First-principles data

r²SCAN-D4//ωB97X-D3(BJ) gives the H-loss channel forming MgCl⁻ in DEA to gaseous MgHCl (remark: not checked against measurements) a thermodynamic energy threshold E_thr at 0 K of 1.43 eV.
r²SCAN-D4//ωB97X-D3(BJ) predicts that the gas-phase ion-pair formation e⁻ + Ru(PhEt)(C4H6) → Ru(C4H6)⁻ + PhEt⁺ + e⁻ (PhEt: ethylbenzene, ligand: butadiene) (remark: not checked against measurements) has a thermodynamic energy threshold E_thr at 0 K of 11.14 eV.
B2GP-PLYP-D3(BJ)//ωB97X-D3(BJ) predicts that the gas-phase dissociative electron attachment e⁻ + LaCl3(SMe2) → LaCl3⁻ + Me2S (remark: not checked against measurements) has a thermodynamic energy threshold E_thr at 0 K of -0.23 eV.
PBE0-D3(BJ)//ωB97X-D3(BJ) gives the gas-phase dissociative electron attachment e⁻ + Ir(Me-amd)(cod) → Ir(Me-amd)⁻ (rearranged) + cod (Me-amd: N,N'-dimethylacetamidinato, cod: 1,5-cyclooctadiene) (remark: not checked against measurements; includes a large, rough spin-orbit shift) a thermodynamic energy threshold E_thr at 0 K of 4.32 eV.
B2GP-PLYP-D3(BJ)//ωB97X-D3(BJ) predicts that the gas-phase dissociative electron attachment e⁻ + Mo(OMe) → Mo⁻ + OCH3 (remark: not checked against measurements) has a thermodynamic energy threshold E_thr at 0 K of 2.57 eV.
B2GP-PLYP-D3(BJ)//ωB97X-D3(BJ) predicts that the gas-phase dissociative ionization e⁻ + PtF5 → PtF4⁺ + F + 2 e⁻ (remark: not checked against measurements) has a thermodynamic energy threshold E_thr at 0 K of 13.72 eV.
CCSD(T)//ωB97X-D3(BJ) gives the dissociation of an isolated SnH₃(SiH₃) molecule into SnH₂(SiH₃) and H⁻ upon capture of a free electron (remark: not checked against measurements) a thermodynamic energy threshold E_thr at 0 K of 2.42 eV.
B2GP-PLYP-D3(BJ)//ωB97X-D3(BJ) predicts that the gas-phase dissociative ionization e⁻ + InCl(OiPr) → In(OiPr) + Cl⁺ + 2 e⁻ (remark: not checked against measurements) has a thermodynamic energy threshold E_thr at 0 K of 14.84 eV.
r²SCAN-D4//ωB97X-D3(BJ) predicts that dissociative ionization of gaseous CH₂ClCH₂Cl into CH₂ClCHCl + H⁺ + 2 e⁻ by electron impact (parent molecule: 1,2-dichloroethane) has a thermodynamic energy threshold E_thr at 0 K of 17.46 eV.
CCSD(T)//ωB97X-D3(BJ) gives the gas-phase ion-pair dissociation e⁻ + GeF₃Cl → GeF₂Cl⁺ + F⁻ + e⁻ (remark: not checked against measurements) a thermodynamic energy threshold E_thr at 0 K of 11.37 eV.
PBE0-D3(BJ)//ωB97X-D3(BJ) gives the dissociation of an isolated C₂H₅F molecule into CH₂FCH₂ and H⁻ upon capture of a free electron (parent molecule: fluoroethane) (remark: not checked against measurements) a thermodynamic energy threshold E_thr at 0 K of 3.62 eV.
ωB97M-V//ωB97X-D3(BJ) gives the gas-phase dissociative electron attachment e⁻ + CHI3 → CI3⁻ + H (remark: not checked against measurements) a thermodynamic energy threshold E_thr at 0 K of 1.52 eV.
B2GP-PLYP-D3(BJ)//ωB97X-D3(BJ) predicts that the gas-phase dissociative electron attachment e⁻ + CHF2CHF2 → CHF2CHF + F⁻ (parent molecule: 1,1,2,2-tetrafluoroethane) (remark: not checked against measurements) has a thermodynamic energy threshold E_thr at 0 K of 1.63 eV.
CCSD(T)//ωB97X-D3(BJ) predicts that the gas-phase dissociative electron attachment e⁻ + BFBr2 → BFBr⁻ + Br (remark: not checked against measurements) has a thermodynamic energy threshold E_thr at 0 K of 2.55 eV.
CCSD(T)//ωB97X-D3(BJ) predicts that dissociative ionization of gaseous RuF₂(CO)₂ to RuF₂(CO)⁺ + CO + 2e⁻ by electron impact (remark: not checked against measurements; a ground state's spin is unsure) has a thermodynamic energy threshold E_thr at 0 K of 10.68 eV.
PBE0-D3(BJ)//ωB97X-D3(BJ) predicts that the gas-phase dissociative ionization e⁻ + Mg(EtCp) → Mg⁺ + EtCp + 2 e⁻ (remark: not checked against measurements) has a thermodynamic energy threshold E_thr at 0 K of 9.45 eV.
r²SCAN-D4//ωB97X-D3(BJ) gives the gas-phase ion-pair formation e⁻ + HNCO → HNC⁺ + O⁻ + e⁻ (parent molecule: isocyanic acid) (remark: not checked against measurements) a thermodynamic energy threshold E_thr at 0 K of 16.52 eV.
CCSD(T)//ωB97X-D3(BJ) predicts that the gas-phase dissociative electron attachment e⁻ + BH2(NEtMe) → BH(NEtMe) + H⁻ (remark: not checked against measurements) has a thermodynamic energy threshold E_thr at 0 K of 3.80 eV.
B2GP-PLYP-D3(BJ)//ωB97X-D3(BJ) predicts that the dissociation of an isolated WF₃Cl₂ molecule into WF₂Cl₂ and F⁻ upon capture of a free electron (remark: not checked against measurements) has a thermodynamic energy threshold E_thr at 0 K of 1.49 eV.
r²SCAN-D4//ωB97X-D3(BJ) gives the gas-phase ion-pair formation e⁻ + Mo(allyl)2 → Mo(allyl)⁺ + allyl⁻ + e⁻ (remark: not checked against measurements; a ground state's spin is unsure) a thermodynamic energy threshold E_thr at 0 K of 8.78 eV.
CCSD(T)//ωB97X-D3(BJ) gives the gas-phase dissociative electron attachment e⁻ + Hf(NMe2) → Hf + NMe2⁻ (remark: not checked against measurements; an atom's spin-orbit lowering may be too small) a thermodynamic energy threshold E_thr at 0 K of 3.51 eV.
PBE0-D3(BJ)//ωB97X-D3(BJ) predicts that the gas-phase ion-pair formation e⁻ + BCl3(thf) → BCl2(thf)⁺ + Cl⁻ + e⁻ (thf: tetrahydrofuran) (remark: not checked against measurements) has a thermodynamic energy threshold E_thr at 0 K of 6.30 eV.
PBE0-D3(BJ)//ωB97X-D3(BJ) predicts that gas-phase dissociative attachment (e + CH₂CHO → CH₂⁻ + HCO) (parent molecule: vinoxy radical) (remark: not checked against measurements) has a thermodynamic energy threshold E_thr at 0 K of 3.75 eV.
r²SCAN-D4//ωB97X-D3(BJ) gives the gas-phase ion-pair formation e⁻ + Cr(acac)2 → Cr(acac)⁺ + acac⁻ + e⁻ (acac: acetylacetonato) (remark: not checked against measurements) a thermodynamic energy threshold E_thr at 0 K of 8.22 eV.
PBE0-D3(BJ)//ωB97X-D3(BJ) predicts that the gas-phase dissociative electron attachment e⁻ + WCp(CO)2(NO) → W(CO)2(NO)⁻ + Cp (remark: not checked against measurements; a ground state's spin is unsure) has a thermodynamic energy threshold E_thr at 0 K of 3.73 eV.
ωB97M-V//ωB97X-D3(BJ) predicts that the ionizing collision of an electron with a free YI molecule yielding Y + I⁺ + 2e (remark: not checked against measurements; includes a large, rough spin-orbit shift; an atom's spin-orbit lowering may be too small) has a thermodynamic energy threshold E_thr at 0 K of 13.87 eV.
ωB97M-V//ωB97X-D3(BJ) predicts that the gas-phase ion-pair formation e⁻ + AlH(SH) → AlH⁺ + SH⁻ + e⁻ (remark: not checked against measurements) has a thermodynamic energy threshold E_thr at 0 K of 8.42 eV.
r²SCAN-D4//ωB97X-D3(BJ) predicts that the gas-phase ion-pair formation e⁻ + GeMe2I2 → GeMeI2⁻ + CH3⁺ + e⁻ (remark: not checked against measurements) has a thermodynamic energy threshold E_thr at 0 K of 10.09 eV.
ωB97M-V//ωB97X-D3(BJ) gives the gas-phase dissociative electron attachment e⁻ + AlCl2(Me-amd) → AlCl2⁻ + Me-amd (Me-amd: N,N'-dimethylacetamidinato) (remark: not checked against measurements) a thermodynamic energy threshold E_thr at 0 K of 2.95 eV.
CCSD(T)//ωB97X-D3(BJ) predicts that dissociative electron capture by gaseous InF₃(C₂H₄) to form the InF₃⁻ anion and neutral C₂H₄ (remark: not checked against measurements) has a thermodynamic energy threshold E_thr at 0 K of -1.70 eV.
ωB97M-V//ωB97X-D3(BJ) predicts that dissociative ionization of gaseous MgI₂ into MgI + I⁺ + 2 e⁻ by electron impact (remark: not checked against measurements) has a thermodynamic energy threshold E_thr at 0 K of 13.69 eV.
ωB97M-V//ωB97X-D3(BJ) predicts that the gas-phase dissociative electron attachment e⁻ + Si(OMe)3(O2CH) → Si(OMe)2(O2CH)⁻ (rearranged) + OCH3 (remark: not checked against measurements) has a thermodynamic energy threshold E_thr at 0 K of 3.17 eV.